Simulation summary

## LiGeSbTe3 (space group P3m1), (11-20) surface
r2SCAN results
surface energy: 0.32 J/m²

## K6CoS4 (space group P63mc), (21-30) face
r2SCAN results
surface energy: 0.32 J/m²